Calculated properties

[RPBE] Mg at the Σ7 (321)[-111] symmetric tilt grain boundary in fcc Cu, 1.05 solute atoms per nm² (remark: the same calculation in r2SCAN missed its lab check): energy change on moving the solute from its most stable bulk Cu site to the most stable segregation site (negative if bound) = -0.57 eV